Within r2SCAN+rVV10, antipolar Pbca-Hf0.5Zr0.5O2 with 6.25% of the host cations replaced by aluminum and 6.25% by phosphorus (stress-free, one quasi-random Hf14Zr14Al2P2O64 cell) is found to have an ECN(Al) of 4.9, an average bond distance of Al to its bonded neighbors of 1.920 Å, an ECN(Hf) of 6.6, an average bond distance of Hf to its bonded neighbors of 2.126 Å, an ECN(Zr) of 6.5 and an average bond distance of Zr to its bonded neighbors of 2.137 Å.
Within rev-vdW-DF2, the reaction Ni(CH2CHCH2)(Cp)* → Ni(CH2CCH2)(Cp)* + H* on Si-terminated NiSi2(111) precovered with 2.6 N(CH3)2 per nm² (1.15 nm² cell) (remark: this method missed its lab check on clean surfaces' barriers) is found to have an Ea from the adsorbed reactant of 1.68 eV and an ETS relative to the gas-phase reactant of 0.41 eV.
Within RPBE at r2SCAN's lattice, the C self-interstitial (C_{i}) in 3C-SiC (F-43m, cubic) (3C polytype, charge +1, D2 but nearly D2d symmetry) is found to have a C-C bond distance at the defect site of 1.323 Å.
Within harmonic transition-state theory on optB88-vdW//rev-vdW-DF2, the reaction HCOOH* → HCO* + OH* on Ru(10-15) precovered with 8.9 O per nm² (1.35 nm² cell) (remark: the same calculation in rev-vdW-DF2 missed its lab check on clean surfaces' barriers; the barrier may be too high, as the path starts above the reactants' lowest state; the layer rearranges into a higher form than its reference, and a lower one may exist; the search may have missed a lower arrangement of the layer) is found to have a log10(kf/s⁻¹) at 200 °C of -0.2, a log10(kf/s⁻¹) at 300 °C of 2.0 and a log10(kf/s⁻¹) at 400 °C of 3.6.
Within DD-RSH-CAM, Ge-site Ca (CaGe) in argutite (GeO2) (remark: a further charge may be stable) is found to have a maximum stable charge state, q_max of 0.00 e and a q_min (lowest stable charge state) of -2 e.
The reaction Mg* + CH3CN(g) → Mg(CH3CN)* at a top Mg atom (originally bonded to 5 F) on MgF2 surface with (110) orientation (1.58 nm² cell) was studied in ωB97M-V//r2SCAN+rVV10 (remark: not checked against measurements), where its ΔE of ligand uptake equals -1.22 eV.
Within r2SCAN+rVV10, a ferroelectric Pca2_1 Hf0.5Zr0.5O2(001) film sandwiched between Ti-terminated TiN(111) electrodes under short-circuit conditions (8 cation planes thick, ordered alloy, rock-salt TiN strained to fit the film, abrupt single-domain model, polarization counted from cubic fluorite, with Sc in place of all the outermost cations and 1/2 O removed for each outermost cation at its top interface, at the top electrode) (remark: this method missed its lab check; electrons in the film probably pin an interface's barrier; includes any change in the interface's bonding) is found to have a switching-induced shift of the electron injection barrier (P away from minus toward the electrode) of 1.62 eV.
the elementary step SiH3* + * → SiH2* + H* on Pt(111) was studied in rev-vdW-DF2 (remark: this method missed its lab check; the saddle is mainly another motion than the bond's breaking), where its Ea from the adsorbed reactant equals 0.01 eV.
Within DFT-r2SCAN, the complex formed by Zn-site Ag and a S vacancy (AgZn–VS) in zinc-blende ZnS (F-43m, cubic) (charge -1) is found to have a 3-atom average of the Zn net atomic charge (Bader) at 2.6 Å from the defect center of 0.77 e, a 3-atom average of the S net atomic charge (Bader) at 2.8 Å from the defect center of -0.92 e, a 3-atom average of the S net atomic charge (Bader) at 3.9 Å from the defect center of -0.94 e, a 5-atom average of the Zn net atomic charge (Bader) at 3.9 Å from the defect center of 0.93 e, a 3-atom average of the Zn net atomic charge (Bader) at 4.7 Å from the defect center of 0.94 e and a 3-atom average of the S net atomic charge (Bader) at 4.7 Å from the defect center of -0.94 e.
Within PBEsol ΔSCF on r2SCAN+rVV10 geometries, a C atom (bonded to O and Mo, and to 2 Si and Ti of the surface; one of 2 alike) of intact adsorbed Mo(CO)6 on clean (001) face of TiSi2 in the C54 structure (coverage 0.64 per nm²) (remark: its lab check passed, but had no case like this; the thin slab distorts; the surface is metastable, as it has a lower form; at best metastable, as a reacted form is lower) is found to have an EB(C 1s) (EF = 0, calibrated to one experimental line) of 284.45 eV.
Zr on an interfacial Si site (coincidence interface, Si-terminated CoSi2(111) / Ta-terminated WC-type TaN(0001)) (one solute atom per 0.86 nm², matched at 7:12 surface cells, rotated by 10.9°, TaN strained by -2.2% and -2.2%) was studied in DFT-r2SCAN (remark: this method missed its lab check; an idealized interface, with no sites tried inside the TaN; the conductor would break within itself first), where its change in ideal work of separation per segregant atom, Rice-Wang thermodynamic model, segregant on the CoSi2 fracture surface (negative if embrittling) equals 0.29 eV and its change in work of separation per unit area, solute on the CoSi2 fracture surface equals 0.05 J m⁻².
Within DD-PBE0 on HSE06 geometries, the complex formed by Hf-site Nb and O-site S (NbHf–SO) in monoclinic HfO2 (charge 0, spin 1/2, on the O site with 3 Hf at a mean 2.08 Å, about C1 symmetry, nucleus: O with 1 Nb at 2.11 Å and 3 Hf at 2.15 to 2.24 Å, 2.11 Å from the atom with the most spin, the lower in isotropic coupling's size of 2 such) is found to have a ¹⁷O Fermi contact term of -0.49 MHz, an axial component of the ¹⁷O hyperfine tensor, (A∥ − A_iso)/2 of -3.00 MHz, a ¹⁷O NQCC of 1.00 MHz and a spin density integrated over the atom's Voronoi cell of 0.022 electrons.
Within RPBE//r2SCAN+rVV10, the reaction 1/2 S2(g) → S(surface) on Mo(211) slab, initially bare, with S surface coverage of 2.1 atoms per square nanometre (0.97 nm² cell) (remark: r2SCAN+rVV10 missed its lab check; r2SCAN+rVV10's magnetism here may be an artefact) is found to have an average ΔE of reaction over the coverage range from zero to the present coverage of -3.07 eV and a mean ΔE_rxn from 1.0 nm⁻² up to this coverage of -3.13 eV.
Within PBE0-D3(BJ)/SMD//B3LYP-D4, the aqueous cleavage of the In-P bond of In(OH)2(H2O)-PH2 (a cluster model of InP) by HF (3 further explicit waters, etchant at 1 mol/L, a path on which the metal first binds the new group) (remark: this method missed its lab check; includes the metal's uptake of water; the metal may hold too few waters) is found to have a relative free energy of the product complex (PC) at 25 °C, with the sum of the isolated reactants set to zero of 17.7 kJ/mol.
Within PBEsol ΔSCF on r2SCAN geometries, a Zr atom (bonded to 6 O at 2.04 to 2.21 Å; bonded to the added O; 3.1 Å into the monoclinic ZrO2(010) from the electrode's outer plane) at interstitial O (4.3 Å into the monoclinic ZrO2(010) from the electrode's outer plane) in a stack of m-phase ZrO2(010) film between TiN(001) contacts with 5.5 added oxygen atoms per square nanometer (remark: atoms' shifts narrowly missed their lab check; one small model of the interface; includes a wider rearrangement of the stack; without the defect, a final state screened by an electron from the metal, up to 1 eV under the poorly screened one; a final state screened by an electron from the metal, up to 1 eV under the poorly screened one) is found to have a Zr 3d core-level shift relative to the same atom in the defect-free structure of -0.41 eV, a Zr 3d ΔBE, initial-state part (with defect minus without, same atom) of -0.50 eV and a final-state contribution to the Zr 3d core-level shift relative to the same atom without the defect of 0.09 eV.
Within DFT-HSE06, interstitial H near the interfaces of Hf0.5Zr0.5O2 on an interfacial SiO2 layer on Si(001) (2.3 Å into the amorphous Hf0.5Zr0.5O2 from interface 2, the first interface of SiO2 with Hf0.5Zr0.5O2, bonded to 1 O at charge +1, bonded to 2 Hf at charge -1) (remark: one site in one model; shallow levels aren't counted; includes a wider rearrangement of the stack) is found to have a thermodynamically stable charge state with the Fermi level at the Si valence band maximum of 1 e and a charge state of lowest formation energy at the Si conduction band minimum of -1 e.
SiH2(NHtBu)2 adsorbed on bare GaN(10-10) (coverage 0.55 per nm², intact) was studied in r2SCAN+rVV10 (remark: not checked against measurements; partly dissociated, with a bond stretched by over 18%), where its adsorption energy (negative if bound) equals -3.82 eV.
Al(C2H5)2(dmap) adsorbed on Al/Cu-terminated η2-CuAl(001) (axes b < c < a) (dmap: 1-dimethylamino-2-propoxide) was studied in rev-vdW-DF2, where its maximum C-C bond length within the adsorbate equals 1.54 Å, its aluminum–oxygen bond length in the adsorbate equals 1.90 Å, its carbon–oxygen bond length in the adsorbate equals 1.45 Å and its maximum C–N bond distance in the adsorbate equals 1.50 Å.
Within r2SCAN+rVV10 on r2SCAN geometries, one impact of a neutral 25 eV C atom on rearranged form of bare β-Si3N4(0001) (incident along the normal, on a line that passes 1.78 Å from N 0.8 Å below the top and 0.46 Å from Si 1.9 Å below the top, slab at 0 K, at the moment of the greatest force on the projectile) (remark: not checked against measurements; one trajectory, not a mean) is found to have a relative potential energy (reference: substrate at rest, projectile far from the surface) of 16.25 eV.
the reaction HCOOH* → HCO* + OH* on Rh(111) precovered with 1.3 hfac per nm² (1.57 nm² cell, hfac: hexafluoroacetylacetonate) was studied in RPBE//rev-vdW-DF2 (remark: not checked against measurements), where its reaction energy relative to isolated adsorbed species, without coadsorbate interactions equals 0.26 eV.
Within HSE06-D3(BJ)//r2SCAN+rVV10 with a ωB97M-V cluster correction, the reaction SnCl4(g) → SnCl3* + Cl* (dissociative adsorption; SnCl3 goes to the Sn atom and Cl to the Ge atom) at neighbouring atoms of two dimers in one row (bare Ge and bare Sn) on 2×1-reconstructed Ge(001), otherwise H-terminated (2.56 nm² cell) (remark: not checked against measurements) is found to have a reaction energy ΔE, separated reactants → product of -2.79 eV.
Rh diffusion by exchange with a vacancy in Ir (Fm-3m, cubic) (on Ir's site, paired with a vacancy of Ir) was studied in PBEsol on r2SCAN geometries (remark: the same calculation in r2SCAN missed its lab check on differences between solutes), where its activation energy of diffusion with equilibrium vacancies equals 4.61 eV and its diffusion activation energy at constant vacancy concentration equals 2.77 eV.
An N atom (in C4H13N2Si; bonded to 2 C and Si; accepting an H bond from O) of the adsorbed product of the step O-H* + SiH(NMe2)3 → O-SiH(NMe2)2* + HNMe2 on α-Al2O3(0001) after hydroxylation, with 5.1 OH/nm² in terminal and 5.1 OH/nm² in bridging positions (coverage 0.73 per nm²) was studied in r2SCAN+rVV10 (remark: the product may have lower forms), where its bonded N–C distance equals 1.48 Å, its bonded N–Si distance equals 1.78 Å, its H···A distance as acceptor A in O–H···A equals 1.79 Å and its vertical distance above the highest heavy atom of the adsorbate-free surface equals 0.6 Å.
the activated complex through which RuH3(O)F and SiH4 exchange ligands in the gas phase to form RuH4(O) and SiH3F (singlet path) was studied in ωB97X-D3(BJ), where its forming Si–F bond length equals 1.86 Å and its MBO(Si···F) for the bond being formed equals 0.54.